First-principles data

1. Ag2Te2O7 (Imma): r2SCAN formation energy per atom -0.77 eV per atom
2. monoclinic Sn2TeSe (P21/m): r²SCAN+rVV10 formation energy per atom -0.36 eV per atom
3. wurtzite magnesium telluride, carriers: holes: PBEsol, with the gap widened to HSE06's ε∞ (scissor-corrected to the HSE06 gap) 5.0, static relative permittivity εr with the bandgap opened to match HSE06 7.5
4. tetragonal sodium azide (NaN3) (I4/mcm): r2SCAN formation energy per atom -0.11 eV per atom [experiment: NaN3 (R-3m): formation enthalpy 21.3 kJ/mol (298 K)]
5. tetragonal PbBiZrNbO7 (P41): r²SCANh low-frequency dielectric constant 60.7
6. Zr3GaN (Pm-3m): r2SCAN ρ 6.80 g/cc, ΔE vs. competing phases 221 meV/atom, crystal binding energy relative to isolated atoms 5.91 eV per atom, DOS at the Fermi level 0.79 per eV per atom
7. orthorhombic SrTi2SnO6 (strontium titanium tin oxide) (Amm2): HSE06 computed band gap 2.80 eV
8. orthorhombic ruthenium monoarsenide (RuAs) (Pnma): r2SCAN charge-current spin polarization Pj (majority spin positive) 0.00 %, ħω_p (minimum over directions) 1.55 eV, ħω_p (largest principal component) 2.26 eV, product of bulk resistivity and electron mean free path 53.6 10⁻¹⁶ Ω m², ρλ figure of merit along the optimum axis 44.3 10⁻¹⁶ Ω m², ρλ along the worst axis 61.7 10⁻¹⁶ Ω m²
9. BaSr2Pt3H12 (C2/c): r²SCAN+rVV10 formation energy per atom -0.63 eV per atom
10. NaNbO2 (R3m): r2SCAN modulus of rigidity (G) 102 GPa, elastic modulus (E) 251 GPa
11. orthorhombic Rb2Zn5Sb4 (rubidium zinc antimonide) (Cmcm), (1 1 1) surface plane: r2SCAN surface energy γ 0.33 J/m^2
12. orthorhombic Nb-Mo-Al compound NbMo2Al (Ama2): r2SCAN middle principal plasma frequency normalised by the highest 0.97, solar absorptance αs (flat surface) 38 %, daylight transmittance at a film thickness of 10 nm 16 %, localized surface plasmon resonance quality factor −ε1/ε2 at 633 nm 0.00, R(633 nm) 57 %, polarization contrast in reflectance at 633 nm 1 points
13. rhombohedral GeCl3 (R-3c): r²SCAN+rVV10, from the Fermi surface mean plasma frequency 2.33 eV
14. CsRb2Ag2GaSeS3 (P21/c): HSE06 computed band gap 3.03 eV
15. tetragonal ScSbSe3 (I4/m): r²SCAN+rVV10 ρ 4.35 g/cc, ΔE vs. competing phases 56 meV/atom, crystal binding energy relative to isolated atoms 4.08 eV per atom
16. monoclinic Cs3KPdPtC4 (Cm): r2SCAN cell volume per atom 28.1 Å3/atom
17. monoclinic Ba3TaNb5Si4O26 (Cm): r2SCAN cell volume per atom 14.1 Å3/atom
18. rhombohedral Cu3RuO6 (copper ruthenium oxide) (R-3): r2SCAN (remark: only rough, in a semimetal) middle principal plasma frequency normalised by the highest 0.54
19. monoclinic Si4N5 (C2/m), temperature: 300: Boltzmann equation in r²SCAN lattice thermal conductivity (κxx + κyy + κzz)/3 at 300 K (r2SCAN, BTE) 140.87 W m-1 K-1, lattice thermal conductivity along the least conductive direction at 300 K (r2SCAN) 73.6 W m-1 K-1, κph anisotropy (most conductive over least conductive direction) at T = 300 K in r2SCAN 3.6, mean phonon Γ/ω (r2SCAN, 300 K) 0.2 %, off-diagonal fraction κOD/κL at 300 K (BTE, r2SCAN) 0.11 %
20. CsCu3O2 (P-3m1), (0001) surface: r2SCAN (remark: may be polar) surface energy γ 0.65 J/m^2
21. CaY3O2N2 (I4/mmm): r2SCAN magnetic moment per atom 0.00 μB/atom
22. rhombohedral ZnBeS2 (zinc beryllium sulfide) (R3m): r²SCAN+rVV10 formation energy per atom -1.06 eV per atom
23. DyCu2P2 (P-3m1): r²SCAN, for the best-conducting or the mean polarisation (remark: above a zero of ε1 at 1.53 eV that is too damped to count) Epl of the lowest plasmon mode (best-conducting or average polarization) 17.58 eV
24. hexagonal NbWS4 (niobium tungsten sulfide) (P-6m2): vdW-DF3-opt2 formation energy per atom -1.01 eV per atom
25. G-type lanthanum pyrosilicate: r2SCAN bulk modulus B 88 GPa
26. orthorhombic Cu3NiO6 (copper nickel oxide) (Cmmm), (0 2 1) surface plane: r2SCAN surface energy γ 1.18 J/m^2
27. tetragonal Ba6SrBi3F8 (barium strontium bismuth fluoride) (P4/mmm), (1 0 5) surface plane: r²SCAN+rVV10 E_vac − EF 2.88 eV
28. Co3Ni4Si13As (R3): r2SCAN magnetic moment per atom 0.00 μB/atom
29. CsRh5S8 (C2/m): r2SCAN cell volume per atom 19.1 Å3/atom
30. stannite Cu2ZnGeS4 (I-42m): perturbation theory (r²SCAN) electronic relative permittivity εel provided to AMSET 8.1
31. SrMgI4 (Pnma), temperature: 300: Boltzmann equation in PET-MAD, on a structure that the potential relaxed and DFT didn't Tr(κL)/3 at 300 K (BTE, ML interatomic potential) 0.24 W m-1 K-1, largest principal value of the lattice thermal conductivity tensor at 300 K (machine learning interatomic potential, phonon BTE) 0.29 W m-1 K-1, lattice thermal conductivity along the least conductive direction at 300 K (BTE, machine-learned potential) 0.22 W m-1 K-1, anisotropy factor κ_lat(max)/κ_lat(min) at T = 300 K from the BTE with MLIP force constants 1.34, isotopically pure mean κL at 300 K (MLIP, BTE) 0.24 W m-1 K-1, average fractional linewidth Γ/ω at T = 300 K from the phonon BTE with an ML potential 7.15 %
32. rhombohedral caesium hexafluorotantalate (CsTaF6) (R-3), (0001) surface plane: r²SCAN+rVV10 surface energy γ 0.25 J/m^2